r2SCAN+D3(BJ) run on AlB4N3As2 in Cm finished: density ρ = 3.265 g/cm³, ⟨dNN⟩ = 1.589 Å, lattice constant a = 7.973 Å, b lattice parameter = 7.000 Å, lattice parameter c = 5.021 Å, conventional unit cell angle β = 108.0 degrees
PBEsol run on orthorhombic BiKF4 in Cmmm, no. 65 finished: density ρ = 4.403 g/cm³, ⟨dNN⟩ = 2.309 Å, lattice constant a = 7.952 Å, b lattice parameter = 8.213 Å, lattice parameter c = 3.743 Å, mean distance d_avg of the 6 nearest atoms from the K site = 2.623 Å
LDA run on tetragonal SnTaBa2O6 in P4/mmm, no. 123 finished: density ρ = 7.729 g/cm³, ⟨dNN⟩ = 2.172 Å, lattice constant a = 5.934 Å, lattice parameter c = 4.090 Å, mean distance d_avg of the 12 nearest atoms from the Ba site = 2.945 Å
PBE run on w-indium nitride finished: density ρ = 6.647 g/cm³, ⟨dNN⟩ = 2.184 Å, lattice constant a = 3.583 Å, lattice parameter c = 5.790 Å, mean distance d_avg of the 4 nearest atoms from the In site = 2.187 Å [measured: density 6.88 g/cm³, a = 3.548 Å (wurtzite, 298 K)]
PBEsol run on hexagonal vanadium disilicide finished: density ρ = 4.725 g/cm³, ⟨dNN⟩ = 2.477 Å, lattice constant a = 4.538 Å, lattice parameter c = 6.332 Å, mean distance d_avg of the 10 nearest atoms from the V site = 2.569 Å [measured: density 4.7 g/cm³ (hexagonal), a = 4.56, c = 6.36 Å (C40)]
PBEsol run on orthorhombic PdSi4 in Ccce, no. 68 finished: density ρ = 4.838 g/cm³, ⟨dNN⟩ = 2.439 Å, lattice constant a = 5.594 Å, b lattice parameter = 9.623 Å, lattice parameter c = 5.580 Å, mean distance d_avg of the 8 nearest atoms from the Pd site = 2.482 Å
PBE run on orthorhombic Nb3TaSb4 in Pmm2, no. 25 finished: density ρ = 9.171 g/cm³, ⟨dNN⟩ = 2.805 Å, lattice constant a = 3.730 Å, b lattice parameter = 3.744 Å, lattice parameter c = 12.28 Å, mean distance d_avg of the 6 nearest atoms from the Sb site = 2.813 Å
PBE run on TaInS2 in P63/mmc finished: density ρ = 6.929 g/cm³, ⟨dNN⟩ = 2.588 Å, lattice constant a = 3.334 Å, lattice parameter c = 17.92 Å, mean distance d_avg of the 2 nearest atoms from the In site = 2.921 Å